DFT results

Task: estimate the r2SCAN with spin–orbit coupling result for tetragonal AgCuIn2Te4 (#121) (remark: The undoped crystal's own electrons and holes change the coefficient by 10 μV/K or more up to 10¹⁸ per cm³ at 300 K, up to 10¹⁹ at 600 K and up to 10²⁰ at 900 K, and the second set's often at heavier doping and lower temperature too. Those values, of which some even have their sign reversed, hang on the gap, and on giving electrons and holes the same relaxation time. r2SCAN usually makes a gap too narrow. HSE06 gives these bands a gap of 0.52 eV).
Answer: equilibrium electron-hole pair density of the undoped crystal at room temperature 1.8e+17 cm⁻³, equilibrium electron-hole pair density of the undoped crystal at 600 K 2.4e+18 cm⁻³ and equilibrium electron-hole pair density of the undoped crystal at 900 K 9.9e+18 cm⁻³